Calculated properties

SrHgO2 (R-3m), In substituting for Hg, 1 in 7; WC; net spin moment of the cell: 0.935 μB; largest spin moment on one atom: 0.267 μB
rhombohedral Al7P3As4 (R3m), neutral V(As) center (site 4 of 4), 42-atom cell; PBEsol (remark: doubtful); net spin moment of the cell: 0.331 μB; largest spin moment on one atom: 0.040 μB